Simulation summary

the cleavage of the Hf–O bond by aqueous F⁻ in the Hf(OH)$_3$-OHf(OH)$_3$ cluster model of HfO$_2$ (4 extra explicit H2O, [etchant] = 1 M, incoming ligand coordinates to the metal first) was studied in ωB97M-V/SMD//B3LYP-D4 (remark: this method missed its lab check; the metal has fewer neighbors than in many solids, so may react far more easily than its film; the metal may hold too few waters; ωB97M-V's barriers on metals are below measured ones; forms with a further bridge, which can be much lower, were left out), where its gas-phase electronic energy term in the Gibbs free energy barrier ΔG‡ at 25 °C equals 41.7 kJ/mol, its continuum solvation component of the Gibbs free energy barrier at 25 °C equals 10.0 kJ/mol, its ΔZPE‡ at 25 °C equals 1.1 kJ/mol, its thermal enthalpy contribution to ΔG‡ at 25 °C equals -3.5 kJ/mol and its entropic barrier −TΔS‡ at 25 °C equals 8.1 kJ/mol.

the wet-etch reaction in which liquid water breaks the Si-Si bond of silicon modeled as a SiH$_2$(SiH$_3$)-SiH$_3$ cluster (adduct-free direct route in pure H₂O, 4 explicit waters in addition to the reactants) was studied in ωB97M-V/SMD//B3LYP-D4 (remark: this method missed its lab check), where its gas-phase electronic energy term in the Gibbs free energy barrier ΔG‡ at 25 °C equals 135.0 kJ/mol, its continuum solvation component of the Gibbs free energy barrier at 25 °C equals -50.3 kJ/mol, its ΔZPE‡ at 25 °C equals -4.5 kJ/mol, its thermal enthalpy contribution to ΔG‡ at 25 °C equals -1.3 kJ/mol and its entropic barrier −TΔS‡ at 25 °C equals 49.0 kJ/mol.

Ga–N bond cleavage by aqueous H$_3$PO$_4$ in [Ga(OH)$_3$–NH$_2$]⁻ (a cluster model of GaN in alkaline solution) (3 extra explicit H2O, [etchant] = 1 M, incoming ligand coordinates to the metal first) was studied in ωB97M-V/SMD//B3LYP-D4 (remark: this method missed its lab check; the metal has fewer neighbors than in many solids, so may react far more easily than its film; the metal may hold too few waters; ωB97M-V's barriers on metals are below measured ones), where its gas-phase electronic energy term in the Gibbs free energy barrier ΔG‡ at 25 °C equals -15.6 kJ/mol, its continuum solvation component of the Gibbs free energy barrier at 25 °C equals 58.6 kJ/mol, its ΔZPE‡ at 25 °C equals -10.7 kJ/mol, its thermal enthalpy contribution to ΔG‡ at 25 °C equals 1.0 kJ/mol and its entropic barrier −TΔS‡ at 25 °C equals -2.7 kJ/mol.

Within ωB97M-V/SMD//B3LYP-D4, Si–O scission by H$_3$PO$_4$(aq) + H$_3$O⁺(aq) in the Si(OH)$_3$-OGe(OH)$_3$ cluster representing the oxide of SiGe (1 M pre-complexed etchant, +3 explicit H2O, associative route) (remark: this method missed its lab check) is found to have a gas-phase electronic energy term in the Gibbs free energy barrier ΔG‡ at 25 °C of -54.3 kJ/mol, a continuum solvation component of the Gibbs free energy barrier at 25 °C of 37.3 kJ/mol, a ΔZPE‡ at 25 °C of 11.7 kJ/mol, a thermal enthalpy contribution to ΔG‡ at 25 °C of -5.8 kJ/mol and an entropic barrier −TΔS‡ at 25 °C of 72.4 kJ/mol.

Within ωB97M-V/SMD//B3LYP-D4, the aqueous cleavage of the In-P bond of In(OH)2(H2O)-PH2 (a cluster model of InP) by HF (6 further explicit waters, etchant at 1 mol/L, a path on which the metal first binds the new group) (remark: this method missed its lab check; the metal has fewer neighbors than in many solids, so may react far more easily than its film; the metal may hold too few waters; ωB97M-V's barriers on metals are below measured ones) is found to have a gas-phase electronic energy term in the Gibbs free energy barrier ΔG‡ at 25 °C of 113.8 kJ/mol, a continuum solvation component of the Gibbs free energy barrier at 25 °C of -21.3 kJ/mol, a ΔZPE‡ at 25 °C of -10.0 kJ/mol, a thermal enthalpy contribution to ΔG‡ at 25 °C of -4.4 kJ/mol and an entropic barrier −TΔS‡ at 25 °C of 12.3 kJ/mol.

Within ωB97M-V/SMD//B3LYP-D4, aqueous-phase Si–Br cleavage through HF attack on a Si(SiH$_3$)$_3$–Br cluster representing silicon after halogen etching (1 M etchant, 4 more waters treated explicitly, associative channel) (remark: this method missed its lab check; rough, as its top isn't a saddle) is found to have a gas-phase electronic energy term in the Gibbs free energy barrier ΔG‡ at 25 °C of -27.2 kJ/mol, a continuum solvation component of the Gibbs free energy barrier at 25 °C of -2.8 kJ/mol, a ΔZPE‡ at 25 °C of 8.2 kJ/mol, a thermal enthalpy contribution to ΔG‡ at 25 °C of 2.9 kJ/mol and an entropic barrier −TΔS‡ at 25 °C of 48.6 kJ/mol.

Within ωB97M-V/SMD//B3LYP-D4, the aqueous-phase hydrolysis of the In-O linkage by H$_3$O⁺ in the InF$_2$(H$_2$O)-OIn(OH)$_2$(H$_2$O) cluster representing In$_2$O$_3$ (1 M etchant, +3 explicit H2O, hydrolytic cleavage) (remark: this method missed its lab check; the metal has fewer neighbors than in many solids, so may react far more easily than its film; the metal may hold too few waters; ωB97M-V's barriers on metals are below measured ones; forms with a further bridge, which can be much lower, were left out) is found to have a gas-phase electronic energy term in the Gibbs free energy barrier ΔG‡ at 25 °C of 55.7 kJ/mol, a continuum solvation component of the Gibbs free energy barrier at 25 °C of -8.8 kJ/mol, a ΔZPE‡ at 25 °C of -0.4 kJ/mol, a thermal enthalpy contribution to ΔG‡ at 25 °C of -3.2 kJ/mol and an entropic barrier −TΔS‡ at 25 °C of 6.0 kJ/mol.

the aqueous cleavage of the Si-B bond of SiH2(OH)-BH3⁻ (a cluster model of boron-doped silicon) by HF2⁻ with NH4⁺ (3 further explicit waters, etchant at 1 mol/L, its parts already together, direct path with no adduct) was studied in ωB97M-V/SMD//B3LYP-D4 (remark: this method missed its lab check), where its gas-phase electronic energy term in the Gibbs free energy barrier ΔG‡ at 25 °C equals -13.7 kJ/mol, its continuum solvation component of the Gibbs free energy barrier at 25 °C equals 52.1 kJ/mol, its ΔZPE‡ at 25 °C equals 3.4 kJ/mol, its thermal enthalpy contribution to ΔG‡ at 25 °C equals -2.4 kJ/mol and its entropic barrier −TΔS‡ at 25 °C equals 53.7 kJ/mol.